Compound; System; Method; Remark; Result
the reaction Si2H6* → 2 SiH3* on Mo/Si-terminated tetragonal MoSi2(110); -; harmonic transition-state theory on rev-vdW-DF2; "this method missed its lab check on barriers; an adsorbate has partly split; it probably has a faster way to split"; "log10 k_fwd (s⁻¹) at 200 °C 8.4; log10 k_fwd (s⁻¹) at 300 °C 9.1; log10 k_fwd (s⁻¹) at 400 °C 9.6"
fcc Cu(111) / 4 atomic planes of fcc Al(111) / fcc Cu(111) junction; listed from the bottom up, matched at 9:7:9 surface cells, strained by up to 1%, each crystal's close-packed rows turned from the last one's by 19° then 19°, the two leads aligned; RPBE; "the same calculation in r2SCAN missed its lab check; an idealized interface"; work of adhesion between the Al and the upper Cu 1.99 J m-2